Computed values

SrLa2Te2F4 in I4/mmm / PBEsol+D3 / ΔH_f: -3.3 eV/atom
silicon tetrafluoride in I-43m / PET-OMat-S+D3(BJ) (machine-learned potential) / Hill-averaged shear modulus G_H: 5.60 GPa / E_VRH: 14.34 GPa / C11: 14.76 GPa / C12: 8.91 GPa / C44: 8.64 GPa / ν_H: 0.280
Ni6BBi2 in Fm-3m / MS2 / mean density of states in a window of roughly ±0.2 eV centred on E_F: 0.807 states/eV per atom
NaAg3TiTe4 in P-43m / DFT (r2SCAN) / volume per atom: 32 Å3/atom
HgSiSe in P2_1/m / DFT (PBEsol) / crystal density: 7.745 g/cc / average nearest-neighbor distance: 2.565 Å / length of lattice vector a: 3.790 Å / unit-cell edge length b: 3.790 Å / cell length c: 9.183 Å / β (conventional cell): 90.03 °
ZrIr7 in Fm-3m, uniaxial strain ∥ [110]: -1% / PET-OMat-S (machine-learned potential) / elastic strain energy: 2.217 meV per atom / stress along the uniaxial loading direction (positive for tension): -4.798 GPa
In5AlN3As3 in P3m1, in the In5AlN3P3 lattice / hybrid DFT (HSE06) / mean density of states in a window of roughly ±0.4 eV centred on E_F: 0.056 states/eV per atom
SnGeSi4 in P-3m1 / BLYP / mean density of states in a window of roughly ±0.4 eV centred on E_F: 0.106 states/eV per atom
chalcopyrite copper aluminum ditelluride, (001) biaxial strain, ε = -1.5% / DFT (r2SCAN) / volume per atom: 27 Å3/atom
Zr2VS4Se2 in Cm / rev-vdW-DF2 / mean density of states in a window of roughly ±0.2 eV centred on E_F: 0.472 states/eV per atom / spin polarization around the Fermi energy: 88.38 % / max. atomic spin moment m_s: 1.057 μ_B
CdZn5STe3Se2 in Pm, in the MgZn5STe3Se2 lattice / hybrid DFT (HSE06) / computed E_g: 1.7 eV
Fe2CoPd9 in P4/mmm / PET-OMat-S (machine-learned potential) / ΔH_f: -0.1 eV/atom
SnSSe in Pm / r2SCAN+D3(BJ) / crystal density: 5.129 g/cc / average nearest-neighbor distance: 2.621 Å / length of lattice vector a: 6.478 Å / unit-cell edge length b: 3.744 Å / cell length c: 12.47 Å / β (conventional cell): 100.3 °
SnCd2HgS4 in I-42m / DFT (PBEsol) / photon energy at which the absorption coefficient reaches 10 μm⁻¹: 1.453 eV / reflectance at 589 nm: 20.71 % / refractive index at 589 nm: 2.603 / optical extinction coefficient at a wavelength of 589 nm: 0.388 / refractive index at 193 nm: 1.755 / optical extinction coefficient at a wavelength of 193 nm: 1.905
Ta5VPt2 in P-4m2 / MACE-MPA-0 (machine-learned potential) (remark: without LO-TO splitting) / highest optical phonon frequency at Γ: 178 cm⁻¹
Co2Ag in I4/mcm, on the lattice of Co2Cu / DFT (PBEsol) / average nearest-neighbor distance: 2.109 Å / mean Ag-site bond distance (CN = 10): 2.392 Å
Si3GeO8 in Immm / hybrid DFT (HSE06) / computed E_g (direct): 6.084 eV
Cs2TcF6 in P-3m1, shear strain of +1.5% between the [1-100] and [0001] directions / DFT (PBEsol) (remark: doubtful: the average over energy may be far from the value at the Fermi level itself, and can even change the other way) / mean density of states in a window of roughly ±0.2 eV centred on E_F: 1.816 states/eV per atom
vanadyl dichloride in C2/m, in the NbOCl2 lattice / DFT (LDA) / mean density of states in a window of roughly ±0.4 eV centred on E_F: 0.446 states/eV per atom / spin polarization around the Fermi energy: 84.43 % / max. atomic spin moment m_s: 1.054 μ_B
YAG in Ia-3d, in the Y3Fe5O12 lattice / DFT (LDA) / computed E_g (direct): 4.252 eV; vs measured: unstrained Y3Al5O12 (garnet, Ia-3d): optical gap = 6.2 eV (approximate, ultraviolet absorption)
NaIBr2 in R-3m / DFT (PBEsol) (remark: without LO-TO splitting) / highest optical phonon frequency at Γ: 169 cm⁻¹
Fe2PdAl2B2 in Cmmm, -2.4% biaxial strain in the (001) plane, other dimensions held / DFT (PBEsol) / average nearest-neighbor distance: 2.092 Å / minimum first-shell distance around Pd: 2.578 Å / longest Pd–neighbour distance in the first coordination sphere: 2.815 Å
Ti4C2TeSe in P-6m2 / DFT (r2SCAN) / crystal density: 6.146 g/cc / average nearest-neighbor distance: 2.320 Å / length of lattice vector a: 3.308 Å / cell length c: 12.03 Å / mean Ti-site bond distance (CN = 3): 2.186 Å
Ca6MoWO12 in R-3, uniaxial strain ∥ [11-20]: +1% / hybrid DFT (HSE06) / computed E_g: 4.1 eV